1. bare Mo(110) versus amorphous Si3N4 with 4.3 NH2 and 4.3 NH per nm², initial uptake of bis(ethylbenzene)molybdenum after the inhibitor acetylacetone (enol) (100 Pa; a full layer wherever it stays), precursor partial pressure 10 Pa: transition-state theory on optB88-vdW//r2SCAN+rVV10 (no better than guessing on published processes) (remark: r2SCAN+rVV10 missed its lab check on sticking probabilities; first steps on ideal surfaces, not a film's selectivity; one patch of a glass that a learned potential made; the slab has a lower form; this approach missed its lab check on selectivity; uptake on Mo(110) is rough; uptake on Si3N4 is rough) log10 of the Mo(110)/Si3N4 uptake rate ratio at 150 °C -2.5, log10 of the Mo(110)/Si3N4 uptake rate ratio at 250 °C -1.2, log10 of the Mo(110)/Si3N4 uptake rate ratio at 350 °C -0.3